lautite (CuAsS) in Pnma, (010) facet, d$_{slab}$ = 7.5 Å by DFT (PBE) -> WF 4.96 eV
InGa$_3$SbP$_3$ in R3m by DFT (r2SCAN) -> H$_V$ (empirical estimate) 6.457 GPa, speed of sound (longitudinal, polycrystalline) 5.201 km s⁻¹, speed of sound (shear waves, polycrystal) 3.004 km s⁻¹, Debye characteristic temperature from elastic data 346.2 K
hcp Rh by revPBE (remark: doubtful) -> average electron speed at the Fermi level 3.532 10⁵ m/s
Sn$_2$Si$_3$C$_5$ in P3m1, B-for-C substitution (B$_\text{C}$) (site 5 of 5), site fraction 1/15 by DFT (PBE) -> ΔE$_{sub}$ 1.22 eV
Ba$_3$Hf$_2$SnO$_9$ in P-3m1 by DFT (PBEsol) -> calculated maximum gap around the Fermi energy 4.378 eV, calculated gap between the highest occupied and lowest unoccupied levels 4.378 eV
tetragonal WSi$_2$, Mo-for-W substitution (Mo$_\text{W}$), site fraction 1/9 by DFT (PBE) -> density of electronic states g(E) within roughly 0.4 eV on either side of the Fermi level 0.134 states/eV per atom
SnPbSi2CGe3 in Pm by MACE-MPA-0 (machine-learned potential) -> polycrystalline shear modulus in the Voigt-Reuss-Hill approximation 24.72 GPa, E$_{VRH}$ 65.50 GPa, maximum zone-centre vibrational frequency of the computational cell 533.4 cm-1, mixing energy relative to SnSi$_3$CGe$_3$ and SnPb$_3$CGe$_3$ in the Amm2 structure 9.563 meV/atom, Poisson's ratio (Voigt–Reuss–Hill average) 0.325, speed of sound (longitudinal, polycrystalline) 4.113 km s⁻¹
In$_2$Ga$_2$AlP$_5$ in Imm2, (010) facet, d$_{slab}$ = 6.0 Å by DFT (LDA) (remark: doubtful: it includes the strain energy of another functional's geometry) -> surface formation energy 0.96 J m-2